compound & system & functional & remark & reaction enthalpy ΔH at T = 298 K [eV] \\
\hline
reaction 3/2 Al(C2H5)3(g) + 1/2 [RhCl(CO)2]2(g) → RhAl(s) + 1/2 Al(C2H5)Cl2(g) + 2 C2H4(g) + 2 C2H6(g) + 2 CO(g) & - & ωB97M-V with measured sublimation enthalpies and rev-vdW-DF2's formation energy of the solid & this method missed its lab check & -2.35 \\
reaction Rh(cod)Cp(g) + 29 N2O(g) → Rh(s) + 13 CO2(g) + 11/2 H2(g) + 29 N2(g) + 3 H2O(g) & cod: 1,5-cyclooctadiene & ωB97M(2) with measured sublimation enthalpies & the same calculation in ωB97M-V missed its lab check & -86.97 \\
reaction Co(acac)2(g) + 2 SiH4(g) → CoSi2(s) + 2 CH2CCHCCH(g) + 3 H2(g) + 4 H2O(g) & acac: acetylacetonate & ωB97M(2) with measured sublimation enthalpies and rev-vdW-DF2's formation energy of the solid & the same calculation in ωB97M-V missed its lab check & 5.51 \\
reaction Cu(hfac)2(g) + 2 [Al(N(CH3)2)3]2(g) + 4 H2(g) → CuAl2(s) + 2 Al(N(CH3)2)2(hfac)(g) + 8 HN(CH3)2(g) & hfac: hexafluoroacetylacetonate & ωB97M-V with measured sublimation enthalpies and rev-vdW-DF2's formation energy of the solid & this method missed its lab check & 1.89 \\
the reaction Mo(N(CH3)2)4(g) + 2/3 Si3H8(g) → MoSi2(s) + 4 HN(CH3)2(g) + 2/3 H2(g) & - & ωB97M-V with measured sublimation enthalpies and rev-vdW-DF2's formation energy of the solid & this method missed its lab check & -4.38 \\
reaction WOCl4(g) + 4 SiH3CH3(g) → WSi2(s) + 2 SiCl2(g) + CO(g) + 15/2 H2(g) + 3 CH3(g) & - & ωB97M-V with measured sublimation enthalpies and rev-vdW-DF2's formation energy of the solid & this method missed its lab check & 7.03 \\
reaction Ir(CH2CHCH2)3(g) + 3/2 chd(g) → Ir(s) + 3/2 C6H6(g) + 3 CH3CHCH2(g) & chd: 1,3-cyclohexadiene & ωB97M(2) with measured sublimation enthalpies & the same calculation in ωB97M-V missed its lab check & -1.62 \\
reaction 2 AlH3(N(CH3)3)(g) + MoO2F2(g) → Mo(s) + 2 AlF(g) + 4/3 N(CH3)3(g) + 2 CO(g) + 6 H2(g) + 1/3 N2(g) & - & ωB97M-V with measured sublimation enthalpies & this method missed its lab check & 2.22 \\
the reaction 2 Ru(chd)(CO)3(g) + 6 SiH3Cl(g) → Ru2Si3(s) + 2 chd(g) + 3 SiCl2(g) + 6 CO(g) + 9 H2(g) & chd: 1,3-cyclohexadiene & ωB97M(2) with measured sublimation enthalpies and rev-vdW-DF2's formation energy of the solid & the same calculation in ωB97M-V missed its lab check & 5.31 \\
reaction 6 Al(CH3)3(g) + 1/2 [ScCl3]2(g) → Al3Sc(s) + 3 AlCl(g) + 18 CH3(g) & - & ωB97M(2) with measured sublimation enthalpies and rev-vdW-DF2's formation energy of the solid & the same calculation in ωB97M-V missed its lab check & 36.11 \\
reaction Rh(C2H4)2Cp(g) + 3/2 SiH2Cl2(g) → RhSi(s) + CpH(g) + 1/2 SiCl2(g) + 2 C2H4(g) + 2 HCl(g) & - & ωB97M-V with measured sublimation enthalpies and rev-vdW-DF2's formation energy of the solid & this method missed its lab check & 0.31 \\
the reaction Ru(C6H6)(tmm)(g) + 11 O3(g) → Ru(s) + C6H6(g) + 4 CO2(g) + 11 O2(g) + 3 H2O(g) & tmm: trimethylenemethane & CCSD(T) with measured sublimation enthalpies & - & -42.37 \\